ordered Sr0.25Ca0.75PdAg (#25) was studied in r2SCAN, where its mean separation ⟨d⟩ between strontium and its 16 closest neighbors equals 3.333 Å. ordered Ba1.5Sr0.5Zn4AlSn3 (#42) was studied in r2SCAN, where its mean separation ⟨d⟩ between strontium and its 16 closest neighbors equals 3.589 Å.